DFT results

PBEsol predicts that PdNi2InSb (P3m1) (at 5 GPa) (remark: without LO-TO splitting) has a highest Γ-point phonon frequency of 291 1/cm. r2SCAN gives TiPdP (P-62m) (on the lattice of ScPdP) an average nearest-neighbor distance of 2.505 Å and a mean bond length between the Ti site and its 11 nearest neighbours of 2.856 Å. PBEsol predicts that Ba₃SrHf₂Se₈ (C2) has an atomic volume of 32.3 Å^3/atom. r2SCAN gives Ta₅Cr (C2/m) (under uniaxial strain of -2% in the [001] direction) a d_max from Ta to its first coordination shell of 3.382 Å and an average lateral strain of 0.698 %. PBEsol predicts that WNi₃ (R3̄m) has an atomic volume of 11.7 Å^3/atom. SevenNet-l3i5 (machine-learned potential) predicts that TaPd₂ (Immm) (biaxially strained by -2.25% in the (100) plane, cell otherwise fixed) (remark: without LO-TO splitting) has a highest Γ-point phonon frequency of 226 1/cm. r2SCAN predicts that SrMnCuP2 (I-4m2) (remark: not the ground state; doubtful) has a shear modulus (VRH average) of 32.32 GPa, an isotropic Young's modulus in the Voigt–Reuss–Hill (VRH) scheme of 83.31 GPa, a c11 of 146.9 GPa, a c12 of 27.27 GPa, a c13 of 45.59 GPa and a c33 of 78.17 GPa. r2SCAN predicts that SrMg₂Ti₂O₇ (Imm2) (at 4 GPa) has a d_max from Mg to its first coordination shell of 2.182 Å and a ΔV/V of -2.719 %.